Calculated properties

According to r2SCAN+D3(BJ)-ATM, Ag4Mg3Zr (space group P4/mmm) has a computed energy gap of 0.0 eV.